Calculated properties

crystal  case  functional  remark  result
In-Ga-Zn oxide (amorphous, 2:1:3 metal atomic ratio)  Zn atom (bonded to 4 O; 2.92 Å from the defect) at interstitial H (charge +1; as a hydroxyl; nearest metals Zn at 2.3 Å, Zn at 2.3 Å, Zn at 2.7 Å, Zn at 2.7 Å and Ga at 2.8 Å)  HSE06 on r2SCAN geometries  such values missed their lab check; a learned potential made the glass  quadrupole coupling C_Q of ⁶⁷Zn -18.3 MHz
In-Ga-Zn oxide (amorphous, 5:1:6 metal atomic ratio)  Zn atom (bonded to 4 O; 3.90 Å from the defect) at interstitial H (charge -1; as H on metal; nearest metals Zn at 1.7 Å, In at 2.0 Å, In at 2.8 Å, In at 3.0 Å and Zn at 3.1 Å)  DFT (r2SCAN)  such values missed their lab check; a learned potential made the glass; usually not the lowest form at this charge  quadrupole coupling C_Q of ⁶⁷Zn 9.4 MHz; field-gradient asymmetry η 0.72
a-InZnO (In:Zn = 1:3)  Zn atom (bonded to 4 O; 2.38 Å from the defect) at interstitial H (charge -1; as a hydroxyl; nearest metals Zn at 2.2 Å, Zn at 2.4 Å, Zn at 2.4 Å, In at 2.6 Å and Zn at 2.7 Å)  LAK on r2SCAN geometries  such values missed their lab check; a learned potential made the glass; it may ionize in a larger cell; metals trap two of the electrons, and in HSE06 such forms are almost never as stable as charge +1; includes a lasting rearrangement of the glass  quadrupole coupling C_Q of ⁶⁷Zn 16.3 MHz
a-InZnO (In:Zn = 2:1)  Zn atom (bonded to 4 O; 3.45 Å from the defect) at an O vacancy (charge 0; the missing O was bonded to 2 In and 2 Zn; nearest metals In at 1.7 Å, Zn at 2.2 Å, In at 2.4 Å, Zn at 2.6 Å and Zn at 3.3 Å)  DFT (r2SCAN)  such values missed their lab check; a learned potential made the glass  quadrupole coupling C_Q of ⁶⁷Zn 32.8 MHz; field-gradient asymmetry η 0.57
non-crystalline InGaZnO4 formed by cooling at 3 kelvin per picosecond  Zn atom (bonded to 5 O; 2.26 Å from the defect) at an O vacancy holding one H (charge -1; as H on metal; the missing O was bonded to 1 In, 1 Ga and 2 Zn; nearest metals Ga at 1.2 Å, Ga at 1.7 Å, Ga at 2.8 Å, Zn at 3.0 Å and In at 3.3 Å)  HSE06 on r2SCAN geometries  such values missed their lab check; a learned potential made the glass; it may ionize in a larger cell; metals trap two of the electrons, and in HSE06 such forms are almost never as stable as charge +1; the sign means little, as η is near 1  quadrupole coupling C_Q of ⁶⁷Zn -18.9 MHz
In-Ga-Zn oxide (amorphous, 2:1:1 metal atomic ratio)  Zn atom (bonded to 5 O; 2.82 Å from the defect) at interstitial H (charge +1; as a hydroxyl; nearest metals Zn at 2.4 Å, Ga at 2.5 Å, In at 2.7 Å, Zn at 2.8 Å and Ga at 3.1 Å)  LAK on r2SCAN geometries  such values missed their lab check; a learned potential made the glass; the sign means little, as η is near 1  quadrupole coupling C_Q of ⁶⁷Zn 17.8 MHz
a-GaZnO (Ga:Zn = 1:5)  Zn atom (neighbours O at 1.91, 1.95 and 2.01 Å; H at 1.66 Å; nearest metal Ga at 2.76 Å; 1.5 Å from the defect) at an O vacancy holding one H (charge +1; as H on metal; the missing O was bonded to 1 Ga and 3 Zn; nearest metals Zn at 1.5 Å, Zn at 2.1 Å, Zn at 2.1 Å, Ga at 2.4 Å and Zn at 3.4 Å)  LAK on r2SCAN geometries  such values missed their lab check; a learned potential made the glass  quadrupole coupling C_Q of ⁶⁷Zn 16.3 MHz; field-gradient asymmetry η 0.75
amorphous In-Ga-Zn oxide (In:Ga:Zn = 2:2:1)  Zn atom (bonded to 4 O; to 5 O without the defect; 2.48 Å from the defect) at interstitial H (charge -1; as H on metal; nearest metals Ga at 1.6 Å, Ga at 2.4 Å, Zn at 2.5 Å, Zn at 3.0 Å and In at 3.5 Å)  DFT (r2SCAN)  such values missed their lab check; a learned potential made the glass; usually not the lowest form at this charge; includes a lasting rearrangement of the glass  quadrupole coupling C_Q of ⁶⁷Zn -29.9 MHz; field-gradient asymmetry η 0.88
amorphous In-Ga-Zn oxide (In:Ga:Zn = 1:1:4)  Zn atom (bonded to 5 O; to 4 O without the defect; 2.30 Å from the defect) at interstitial H (charge +1; as a hydroxyl; nearest metals Zn at 2.3 Å, Zn at 2.5 Å, Zn at 2.5 Å, In at 2.6 Å and Ga at 2.7 Å)  DFT (r2SCAN)  such values missed their lab check; a learned potential made the glass  quadrupole coupling C_Q of ⁶⁷Zn 14.0 MHz; field-gradient asymmetry η 0.21
amorphous In-Zn oxide (In:Zn = 1:5)  Zn atom (bonded to 4 O; to 5 O without the defect; 3.17 Å from the defect) at interstitial H (charge -1; as a hydroxyl; nearest metals Zn at 2.4 Å, Zn at 2.5 Å, Zn at 2.5 Å, Zn at 2.6 Å and Zn at 2.7 Å)  HSE06 on r2SCAN geometries  such values missed their lab check; a learned potential made the glass; metals trap two of the electrons, and in HSE06 such forms are almost never as stable as charge +1; includes a lasting rearrangement of the glass  quadrupole coupling C_Q of ⁶⁷Zn 19.1 MHz
In-Ga-Zn oxide (amorphous, 2:1:2 metal atomic ratio)  Zn atom (bonded to 4 O; 3.78 Å from the defect) at an O vacancy holding one H (charge +1; as H on metal; the missing O was bonded to 3 In and 1 Ga; nearest metals Ga at 1.8 Å, In at 2.4 Å, In at 2.5 Å, In at 2.5 Å and Ga at 3.6 Å)  HSE06 on r2SCAN geometries  such values missed their lab check; a learned potential made the glass  quadrupole coupling C_Q of ⁶⁷Zn 9.0 MHz
amorphous In-Zn oxide (In:Zn = 1:2)  Zn atom (bonded to 4 O at 1.96 to 2.00 Å) (the 2nd highest in coupling of 3 such), defect-free, quenched sample 1  r2SCAN with semicore states  such values missed their lab check; a learned potential made the glass  quadrupole coupling C_Q of ⁶⁷Zn 17.4 MHz
In-Ga-Zn oxide (amorphous, 1:3:2 metal atomic ratio)  Zn atom (bonded to 4 O; 3.46 Å from the defect) at an O vacancy holding one H (charge -1; as H on metal; the missing O was bonded to 2 Ga and 1 Zn; nearest metals Zn at 1.2 Å, Ga at 1.8 Å, Ga at 2.2 Å, Zn at 3.1 Å and Zn at 3.6 Å)  HSE06 on r2SCAN geometries  such values missed their lab check; a learned potential made the glass; metals trap two of the electrons, and in HSE06 such forms are almost never as stable as charge +1; includes a lasting rearrangement of the glass  quadrupole coupling C_Q of ⁶⁷Zn -20.2 MHz
In-Ga-Zn oxide (amorphous, 1:2:1 metal atomic ratio)  Zn atom (bonded to 4 O; to 5 O without the defect; 3.36 Å from the defect) at interstitial H (charge -1; as H on metal; nearest metals Ga at 1.6 Å, Ga at 2.4 Å, Ga at 2.7 Å, Ga at 2.8 Å and Zn at 3.4 Å)  DFT (r2SCAN)  such values missed their lab check; a learned potential made the glass; usually not the lowest form at this charge  quadrupole coupling C_Q of ⁶⁷Zn -27.6 MHz; field-gradient asymmetry η 0.57
In-Ga-Zn oxide (amorphous, 1:3:6 metal atomic ratio)  Zn atom (bonded to 4 O; 3.61 Å from the defect) at an O vacancy (charge 0; the missing O was bonded to 1 Ga and 3 Zn; nearest metals Zn at 1.5 Å, Zn at 1.6 Å, Zn at 1.9 Å, Ga at 2.6 Å and Zn at 3.1 Å)  LAK on r2SCAN geometries  such values missed their lab check; a learned potential made the glass; includes a lasting rearrangement of the glass  quadrupole coupling C_Q of ⁶⁷Zn 29.5 MHz
amorphous In-Ga-Zn oxide (In:Ga:Zn = 1:1:2)  Zn atom (bonded to 4 O; 3.52 Å from the defect) at interstitial H (charge -1; as H on metal; nearest metals Zn at 1.6 Å, Zn at 1.9 Å, Zn at 2.6 Å, Ga at 2.8 Å and Zn at 3.2 Å)  HSE06 on r2SCAN geometries  such values missed their lab check; a learned potential made the glass; usually not the lowest form at this charge  quadrupole coupling C_Q of ⁶⁷Zn 26.6 MHz
In-Ga-Zn oxide (amorphous, 5:1:3 metal atomic ratio)  Zn atom (bonded to 5 O at 1.98 to 2.35 Å), pristine structure from quench run 1  HSE06 on r2SCAN geometries  such values missed their lab check; a learned potential made the glass; the sign means little, as η is near 1  quadrupole coupling C_Q of ⁶⁷Zn 18.3 MHz
amorphous Ga-Zn oxide (Ga:Zn = 2:1)  Zn atom (bonded to 4 O at 1.84 to 2.05 Å), defect-free, quenched sample 2  DFT (r2SCAN)  such values missed their lab check; a learned potential made the glass  quadrupole coupling C_Q of ⁶⁷Zn 31.2 MHz; field-gradient asymmetry η 0.33
In-Ga-Zn oxide (amorphous, 3:1:2 metal atomic ratio)  Zn atom (bonded to 5 O; 3.30 Å from the defect) at interstitial H (charge -1; as H on metal; nearest metals Ga at 1.6 Å, In at 2.2 Å, Zn at 3.2 Å, Zn at 3.3 Å and Zn at 3.3 Å)  HSE06 on r2SCAN geometries  such values missed their lab check; a learned potential made the glass; usually not the lowest form at this charge; the sign means little, as η is near 1  quadrupole coupling C_Q of ⁶⁷Zn -10.4 MHz
In-Ga-Zn oxide (amorphous, 3:1:1 metal atomic ratio)  Zn atom (neighbours O at 1.87, 1.94, 1.96 and 2.37 Å; nearest metal Zn at 2.79 Å; 2.82 Å from the defect) at interstitial H (charge +1; as a hydroxyl; nearest metals Zn at 2.4 Å, Zn at 2.4 Å, In at 2.6 Å, Zn at 2.8 Å and Zn at 2.9 Å)  HSE06 on r2SCAN geometries  such values missed their lab check; a learned potential made the glass  quadrupole coupling C_Q of ⁶⁷Zn 42.6 MHz; field-gradient asymmetry η 0.39